Simulation summary

1. monoclinic BaCaAl2O5 in Cm, no. 8, on the lattice of SrCaAl2O5: HSE06 calculated smallest direct gap 4.282 eV, median energy of the optical transitions 11.46 eV